Computed values

Q: What does B3LYP-D4/C-PCM with no outer waters give for the C2H4NO2 monoanion in an aqueous medium (singlet; ligand, in any protonation state: glycinate)?
A: The N–H bond length of the H with the most positive partial charge is 1.021 Å and the ZPE is 174.2 kJ mol⁻¹.

Task: estimate the DD-r²SCAN result for a nearest-neighbor H_{i}–C_{O} pair in monoclinic hafnium dioxide [P21/c] (oxygen site having 3 hafnium neighbours, mean distance 2.08 Å, excess of spin-up over spin-down worth 1 μB at charge +2 and 0 μB at charge +1) (remark: it has rearranged away from the named sites; one charge is never the lowest (negative U); such values missed their lab check).
Answer: relaxation energy in charge state +2, from the equilibrium geometry of charge state +1 1.20 eV, mean number of phonons emitted (Huang–Rhys factor) on relaxing in charge state +2 from the charge +1 geometry 28, effective vibrational energy ħΩ of the charge +2 state along the +2/+1 configuration coordinate 37 meV, relaxation energy in charge state +1, from the equilibrium geometry of charge state +2 1.16 eV, mean number of phonons emitted (Huang–Rhys factor) on relaxing in charge state +1 from the charge +2 geometry 28 and effective vibrational energy ħΩ of the charge +1 state along the +2/+1 configuration coordinate 35 meV

Task: estimate the B3LYP-D4/C-PCM result for the second transition state in the aqueous cleavage of the Ge-O bond of Ge(OH)3-OSi(OH)3 (a cluster model of SiGe's oxide) by acid hydrolysis with H3O⁺ (3 further explicit waters, etchant at 1 mol/L, associative path; at this point: H transfer).
Answer: interatomic distance r(Ge-O) for the bond to the departing group 1.916 Å and imaginary frequency magnitude 262 cm^-1

Q: What does ωB97M-V without VV10//ωB97X-D3(BJ) give for gaseous RhCl(CO)3 (name: tricarbonylchlororhodium)?
A: The permanent dipole moment is 3.50 D.

Task: estimate the HISS result for the point defect Ir_{In} in zinc-blende indium monophosphide [F-43m] (net magnetization 1 μB (q = +1), 2 μB (q = 0)) (remark: the spin is unsure; such values missed their lab check).
Answer: emission linewidth at 0 K for electron capture by the +1 charge state 0.15 eV and spectral width of the emission at T = 0 K (h⁺ capture, initial q = 0) 0.15 eV

Task: estimate the BEEF-vdW on rescaled rev-vdW-DF2 geometries result for Si-doped Pd(100) (one substitutional dopant, site 1.9 Å below the surface) (remark: the same calculation in rev-vdW-DF2 missed its lab check on pure metals).
Answer: substitutional formation energy E_form (Si supplied by solid silicon, Pd removed to solid palladium) -1.85 eV and solute segregation energy (zero at the corresponding site 3.9 Å deep, negative where this site is more stable) -0.05 eV

Task: estimate the LAK on r²SCAN geometries result for a Ga atom (bonded to 4 O at 1.80 to 1.88 Å) (the higher in coupling of 2 such) in amorphous In-Ga oxide (In:Ga = 1:5) (defect-free, quenched sample 1) (remark: such values missed their lab check; a learned potential made the glass).
Answer: C_Q (e²qQ/h) of ⁷¹Ga -16.0 MHz

Task: estimate the r²SCAN+rVV10 result for an inhibitor layer of tris(dimethylamino)(methyl)silane (bound by SiMe(NMe2)3 + H* → SiC5H15N2* + C2H7N) on amorphous SiO2 with 4.1 OH per nm² (1.45 nm² cell) (remark: this method missed its lab check on layers' densities and losses; one patch of a glass that a learned potential made; the slab has a lower form).
Answer: saturation packing density, limited by available sites or by a loss of over 0.7 eV in energy gain relative to the first molecule 1.4 molecules per nm²

Q: What does r²SCAN-D4/SMD//B3LYP-D4 with no outer waters and a literature proton hydration energy give for the aqueous equilibrium [Ru(C3H4N2)(H2O)5]³⁺ ⇌ [Ru(C3H4N2)(OH)(H2O)4]²⁺ + H⁺ (ligand, in any protonation state: imidazole) (remark: the same calculation in ωB97M-V/SMD missed its lab check; the method's mean absolute error on like measurements is 4.0 log units)?
A: The −log₁₀ Ka (T = 25 °C) is -7.2.

Task: estimate the harmonic transition-state theory on RPBE//rev-vdW-DF2 result for the loss of one H atom from adsorbed CH3CH2CH2CH2 to the N/Ti-terminated TiN(100) surface, leaving CH3CH2CH2CH* and H*.
Answer: 200 °C forward rate constant, log10(k/s⁻¹) -9.9, 300 °C forward rate constant, log10(k/s⁻¹) -6.0, 400 °C forward rate constant, log10(k/s⁻¹) -3.2 and log₁₀(k_−1/s⁻¹), reverse step, per site with θ = 1 for each reacting adsorbate, T = 300 °C 7.0

Q: What does LDA give for Zr-doped rutile TiO2 (1 Zr replacing Ti in 8 formula units) (P-1 film, (101) orientation, epitaxially clamped to IrO2) (remark: not checked against measurements; for one orientation of the dopants; its symmetry isn't settled)?
A: The strain energy relative to the unstrained cell is 23.4 meV per formula unit, the avg. in-plane stress (tensile +, compressive −) is -6.3 GPa, the in-plane misfit strain from the basal lattice constant (tensile positive) is -3.26 % and the in-plane film strain due to the mismatch in c (positive if tensile) is 6.06 %.

Q: What does HSE06 on r²SCAN geometries give for an O atom (bonded to 4 In; 2.68 Å from the defect) at an O vacancy (charge 0; the missing O was bonded to 3 In and 1 Zn; nearest metals In at 1.5 Å, Zn at 1.8 Å, In at 2.3 Å, In at 2.9 Å and Zn at 3.3 Å) in amorphous phase of In-Ga-Zn-O with 5:1:6 cation stoichiometry (remark: such values missed their lab check; a learned potential made the glass)?
A: The NQCC C_Q for ¹⁷O is 2.47 MHz.

Task: estimate the ωB97M-V/SMD//B3LYP-D4 with no outer waters result for [Bi(NH3)(H2O)7]3+ (solvent: water) (CN 8 dodecahedron, mult. = 1).
Answer: ε_HOMO -10.821 eV, LUMO energy level (E_LUMO, potentially a diffuse state) 0.370 eV, continuum solvation energy -1805.2 kJ mol⁻¹ and dipole moment in the center-of-mass frame 2.85 D

Q: What does HSE06 on r²SCAN geometries give for a Zn atom (bonded to 4 O; 3.93 Å from the defect) at an O vacancy holding two H (charge +2; as one H on metal and a hydroxyl; the missing O was bonded to 2 In and 1 Ga; nearest metals Ga at 1.8 Å, In at 2.4 Å, Zn at 2.9 Å, In at 3.0 Å and In at 3.7 Å) in InGaZnO4 (amorphous, quench rate = 270 K/ps) (remark: such values missed their lab check; a learned potential made the glass)?
A: The C_Q (e²qQ/h) of ⁶⁷Zn is 19.9 MHz.

Q: What does ωB97M-V/C-PCM//B3LYP-D4 give for the aqueous cleavage of the Si-O bond of SiF3-OSiH3 (a cluster model of SiO2) by water (helped by NH3) (3 further explicit waters, etchant at 1 mol/L, associative path) (remark: this method missed its lab check; in ωB97M-V/SMD it lies below a neighboring minimum, so is no barrier from that side)?
A: The relative Gibbs energy of TS2 (2 H transfers, 25 °C, separated reactants = 0) is 11.0 kJ mol⁻¹ and the G_rel of the 5th TS (Si-O bond scission, T = 25 °C, referenced to separated reactants) is 8.9 kJ mol⁻¹.

Q: What does r²SCAN give for a free-standing 1.1 nm thick (100) film of cubic molybdenum [Im-3m] (7 atomic layers thick, top surface covered by an ordered nitrogen overlayer at 10.1 atoms nm⁻²) (remark: magnetic here, unlike the bulk, perhaps spuriously)?
A: The z(N) − z(highest film atom) is 0.25 Å and the shortest N(ads)–Mo interatomic distance is 2.03 Å.

Task: estimate the r²SCAN result for the (211) twin in C54-TiSi2 (cell setting with a < b < c).
Answer: minimum Si-Si internuclear distance 2.34 Å, shortest Si-Ti contact 2.47 Å and minimum Ti-Ti internuclear distance 2.85 Å

Task: estimate the PBE0-D3(BJ) result for the gas-phase reaction NbHF4 → NbF3 + HF (remark: not checked against measurements; a ground state's spin is unsure).
Answer: ΔH_rxn at 298 K 216.1 kJ mol⁻¹ and ΔS(298 K, 1 bar) for the reaction 165 J/(mol K)

Q: What does ωB97M-V/SMD//B3LYP-D4 give for the third transition state in the aqueous cleavage of the B-N bond of B(OH)2-NHSiH3 (a cluster model of SiBN) by OH⁻ (3 further explicit waters, etchant at 1 mol/L, associative path; at this point: B-N breaks)?
A: The B-N Wiberg bond order (bond to the leaving group) is 0.29, the IAO charge on the central B atom is 0.89 e and the intrinsic atomic orbital (IAO) charge of the departing nitrogen is -0.94 e.

Task: estimate the CCSD(T)//ωB97X-D3(BJ) result for the ligand-exchange pathway from SiH3N(CH3)2 + SiCl4 to SiH2ClN(CH3)2 + SiHCl3 in the gas phase (remark: not checked against measurements).
Answer: 298 K activation enthalpy for the singlet channel measured from the separated-reactant asymptote 145.9 kJ mol⁻¹

Task: estimate the B2GP-PLYP-D3(BJ)//ωB97X-D3(BJ) result for the gas-phase dissociation MoCp2(OH)2 → MoCp2(OH) + OH (remark: not checked against measurements).
Answer: BDE at 0 K 3.07 eV

Task: estimate the optB88-vdW//r²SCAN+rVV10 result for Mo(CO)6 adsorbed on a full inhibitor layer of butanal (bound by butanal → C4H7O* + ½ H2; 4.0 per nm²), less one molecule per cell, on bare W(110) slab (1.48 nm² supercell) (remark: not checked against measurements).
Answer: E_ads of the molecule (negative = bound) -0.81 eV

Task: estimate the LAK on r²SCAN geometries result for a Zn atom (bonded to 4 O at 1.93 to 2.02 Å) (the higher in coupling of 2 such) in amorphous indium zinc oxide with an atomic In:Zn ratio of 1:1 (sample 1, generated by quenching, no defect introduced) (remark: such values missed their lab check; a learned potential made the glass).
Answer: C_Q (e²qQ/h) of ⁶⁷Zn 16.3 MHz

Q: What does CCSD(T)//PBE0-D3(BJ) give for the gas-phase reaction RuCpH(CO)2 → RuH(CO)2 + Cp (remark: not checked against measurements)?
A: The bond dissociation enthalpy (BDE) at 298 K is 478.7 kJ mol⁻¹.

Q: What does scalar-relativistic r²SCAN give for the Be–Ag pair (neutral atoms, isolated) (lowest state found, a positive value means Ag is the positive end of the dipole)?
A: The dipole moment at a separation of 0.125 Å is 0.37 D, the dipole moment at a separation of 0.15 Å is 0.37 D, the dipole moment at a separation of 0.2 Å is 0.45 D, the dipole moment at a separation of 0.25 Å is -1.00 D, the dipole moment at a separation of 0.3 Å is -1.03 D and the dipole moment at a separation of 0.35 Å is -1.23 D.

Q: What does harmonic transition-state theory on RPBE//rev-vdW-DF2 give for the reaction Ru(dmbd)(CO)3* → Ru(CO)3* + dmbd* on Ru(10-15) (dmbd: 2,3-dimethylbutadiene) (remark: the path may rise further; it probably has a faster way to split; only an estimate, as no saddle converged)?
A: The 200 °C forward rate constant, log10(k/s⁻¹) is 3.3, the 300 °C forward rate constant, log10(k/s⁻¹) is 5.2, the 400 °C forward rate constant, log10(k/s⁻¹) is 6.5, the log₁₀(k_−1/s⁻¹), reverse step, per site with θ = 1 for each reacting adsorbate, T = 300 °C is -14.0 and the log10 of the reaction probability per incident gas molecule at 300 °C is -3.6.

Q: What does rev-vdW-DF2 give for the reaction MoH2Cp2* → MoH2(cyclo[CCHCHCHCH])(Cp)* + H* on Mo/N-terminated β-Mo2N(001) (remark: this method missed its lab check; it probably has a faster way to split)?
A: The barrier height from the adsorbed reactant to the transition state is 0.48 eV and the apparent activation energy relative to the gas-phase reactant is -3.41 eV.

Q: What does transition-state theory on r²SCAN+rVV10 give for HfCl4 adsorbed on a full inhibitor layer of aniline (bound by aniline → C6H6N* + ½ H2; 2.0 per nm²) on bare Co(0001) slab (1.47 nm² supercell) (remark: not checked against measurements; the inhibitors move aside, over an unknown barrier; with estimated vibrations)?
A: The Arrhenius parameter Ea of molecular desorption at 250 °C is 2.06 eV, the log10 of the prefactor of molecular desorption in s⁻¹ at 250 °C is 17.5, the log10[k_des,mol (s⁻¹)] at 150 °C is -7.0, the log10[k_des,mol (s⁻¹)] at 250 °C is -2.3 and the log10[k_des,mol (s⁻¹)] at 350 °C is 0.9.

Task: estimate the r²SCAN+rVV10 result for AlN with 25% cation-site La doping in the layered-hexagonal (h-BN-type) phase, layers held planar (fully relaxed, single Al36La12N48 SQS) (remark: not checked against measurements).
Answer: energy referenced to the wurtzite polymorph 319.5 meV per formula unit

Task: estimate the PBEsol result for polar orthorhombic Hf0.5Zr0.5O2 (space group 29) with cation-site Gd at 6.25% and compensating O vacancies on 1.56% of the O sublattice (Hf15Zr15Gd2O63 SQS (one configuration), (111) film strained biaxially by -3%, collective polarization reversal, o-t-o path) (remark: not checked against measurements).
Answer: polarization switching barrier 36.0 meV per formula unit, energy offset of the reversed-polarization state from the starting state, without dopant migration 25.8 meV per formula unit and half of the polarisation reversal 2P_s along the c-axis 52.0 μC/cm2

Task: estimate the DLPNO-CCSD(T)/CBS//B3LYP-D4 plus ωB97M-V/SMD solvation result for F⁻-induced Si–C bond scission in Si(CH3)2(OH)–CH3 (low-k SiCOH cluster model) in aqueous solution (extra explicit H2O: 3, etchant: 1 mol/L, pathway: direct, no adduct) (remark: this method missed its lab check).
Answer: complexation free energy at 25 °C (reactant complex minus separated reactants) 28.5 kJ mol⁻¹, Gibbs energy of the transition state relative to the separated reactants (Si-F forms, Si-C breaks and H transfer, 25 °C) 173.9 kJ/mol and Gibbs energy ΔG of the post-reactive complex relative to the reactants at infinite separation (25 °C) -62.9 kJ mol⁻¹

Q: What does r²SCAN give for gallium interstitial in hydrogenated SiCN glass, 21 at.% hydrogen (charge: 0, configurational average over supercells) (remark: the glass is a bond-switching model; charge or spin leaves the guest in some cells)?
A: The Bader charge of Ga at the highest-energy point of the migration path is 0.68 e, the total magnetisation at the diffusion saddle point is 1 μ_B, the nearest-neighbor distance of Ga at the transition state of migration is 1.99 Å and the network deformation energy of the glass in the activated state of the diffusion hop is 1.84 eV.